Calculated properties

At the optB88-vdW level, VSeTe (space group No. 160) shows a density of states N(E) averaged over approximately E_F ± 0.2 eV of 0.381 states/eV per atom, a Fermi velocity averaged over the Fermi surface of 1.893 10⁵ m/s, a spin polarisation in the vicinity of the Fermi level of -41.98 % and a largest local spin magnetic moment μ_spin of 0.867 Bohr magnetons.
According to DFT (PBEsol), ordered In0.5Al0.5 (space group No. 166) (under 8 GPa) has a density of states N(E) averaged over approximately E_F ± 0.2 eV of 0.399 states/eV per atom and a Fermi velocity averaged over the Fermi surface of 14.28 10⁵ m/s.